DFT results

compound	system	method	remark	result
clean (100) face of germanium with p(2×2)-ordered buckled dimers	band of the antisymmetric deformation of CH3 bonded to N (mixed with the antisymmetric deformation of CH3 bonded to C; scissor of CH2 bonded to C and N; 7 modes per cell) at the reacting site after the step Hf(NEtMe)4 → Hf(NEtMe)3* + NEtMe*, 1.3 nm² per periodic cell	DFT (PBEsol)	not checked against measurements; another conformer than in r2SCAN+rVV10; the product may have lower forms	infrared intensity per cell for polarization perpendicular to the surface 3.8 km/mol
hydroxylated α-Al2O3(0001), with 15.3 bridging OH per nm²	band of the bend of OH bonded to two Al and Zn (mixed with the bend of OH bonded to two Al; the highest in wavenumber of 3 such; one mode per cell) at the reacting site after the step O-SiMe3* + ZnEt2 → O-ZnEt* + SiMe3Et (earlier: SiMe3(NMe2) binds at O-H and loses NMe2 as HNMe2), 1.4 nm² cell	DFT (PBEsol)	not checked against measurements; another conformer than in r2SCAN+rVV10; the product may have lower forms; rough, from few k-points	in-plane IR intensity per cell (x + y) 380 km/mol